Simulation summary

[rev-vdW-DF2//r2SCAN+rVV10] F-covered amorphous Al2O3 (7.2 F atoms/nm²), reaction Al(C2H5)2* + F* → Al vacancy + AlF(C2H5)2(g) at a top Al atom (originally bonded to 2 O and 2 F), 1.11 nm² surface cell (remark: not checked against measurements; a state may be metastable; one patch of a glass that a learned potential made; the surface is metastable, as it has a lower form): energy cost of releasing the etch product from the surface into the gas phase = 2.43 eV
[HSE06-D3(BJ)//r2SCAN+rVV10] α-AlF3(11-20), reaction AlCl* + 2 F* → Al vacancy + AlF2Cl(g) at a top Al atom (originally bonded to 5 F), 1.39 nm² cell (remark: not checked against measurements): energy cost of releasing the etch product from the surface into the gas phase = 3.88 eV
[ωB97M-V//r2SCAN+rVV10] HfO2(-111) (monoclinic, chlorinated surface, 9.2 Cl/nm²), reaction Hf(CH3)4* → Hf vacancy + Hf(CH3)4(g) at a top Hf atom (originally bonded to 4 O and 3 Cl), 1.31 nm² surface cell (remark: not checked against measurements; includes the strain of a crowded layer; may include a rearrangement of the surface): energy cost of releasing the etch product from the surface into the gas phase = 1.70 eV